Simulation summary

At the Boltzmann equation in PET-MAD, on a structure that the potential relaxed and DFT didn't level, La3Al5O12 garnet (temperature: 600) shows a mean lattice thermal conductivity at 600 K by the Boltzmann equation in a learned potential of 4.12 W/(m K), a lattice thermal conductivity in its best direction at 600 K by the Boltzmann equation in a learned potential of 4.12 W/(m K), a lattice thermal conductivity in its worst direction at 600 K by the Boltzmann equation in a learned potential of 4.12 W/(m K), a ratio of the best direction's lattice thermal conductivity to the worst's at 600 K by the Boltzmann equation in a learned potential of 1.00, a mean lattice thermal conductivity with one isotope of each element at 600 K by the Boltzmann equation in a learned potential of 4.12 W/(m K) and a mean width of the phonons, as a share of their frequency, at 600 K by the Boltzmann equation in a learned potential of 3.24 %.

At the Boltzmann equation in PET-MAD, on a structure that the potential relaxed and DFT didn't level, strontium aluminate in P21, #4 (temperature: 600) shows a mean lattice thermal conductivity at 600 K by the Boltzmann equation in a learned potential of 1.71 W/(m K), a lattice thermal conductivity in its best direction at 600 K by the Boltzmann equation in a learned potential of 2.02 W/(m K), a lattice thermal conductivity in its worst direction at 600 K by the Boltzmann equation in a learned potential of 1.47 W/(m K), a ratio of the best direction's lattice thermal conductivity to the worst's at 600 K by the Boltzmann equation in a learned potential of 1.37, a mean lattice thermal conductivity with one isotope of each element at 600 K by the Boltzmann equation in a learned potential of 1.71 W/(m K) and a mean width of the phonons, as a share of their frequency, at 600 K by the Boltzmann equation in a learned potential of 4.70 %.

At the Boltzmann equation in PET-MAD, on a structure that the potential relaxed and DFT didn't level, lanthanum vanadate in I41/a, #88 (temperature: 600) shows a mean lattice thermal conductivity at 600 K by the Boltzmann equation in a learned potential of 2.62 W/(m K), a lattice thermal conductivity in its best direction at 600 K by the Boltzmann equation in a learned potential of 2.89 W/(m K), a lattice thermal conductivity in its worst direction at 600 K by the Boltzmann equation in a learned potential of 2.08 W/(m K), a ratio of the best direction's lattice thermal conductivity to the worst's at 600 K by the Boltzmann equation in a learned potential of 1.39, a mean lattice thermal conductivity with one isotope of each element at 600 K by the Boltzmann equation in a learned potential of 2.62 W/(m K) and a mean width of the phonons, as a share of their frequency, at 600 K by the Boltzmann equation in a learned potential of 4.31 %.